Computed values

| Formula | Space group | Functional | Result |
|---|---|---|---|
| TlLuBi2O4I2 | P4/mmm | r2SCAN+rVV10 | bulk modulus 61 GPa |
| KLiGeF6 | F-43m | DFT-r2SCAN | formation energy -2.96 eV per atom |
| NiMn3Fe4O12 | R32 | r2SCAN+U | calculated least direct gap 0.73 eV |
| TlAgOF2 | Cmcm | DFT-r2SCAN | volume 14.3 Å³ per atom |
| SrYb2F6 | P-6 | r2SCAN+rVV10 | density 7.73 g/cm³; energy above competing phases 15 meV/atom; cohesive energy 5.43 eV/atom |
| Li2NbO2F | P63/mmc | DFT-r2SCAN | volume 9.1 Å³ per atom |
| LiMoO2 | C2/c | DFT-r2SCAN | volume 9.1 Å³ per atom |
| Tl3SbSe3 | R3m | optB86b-vdW | calculated band gap 0.98 eV |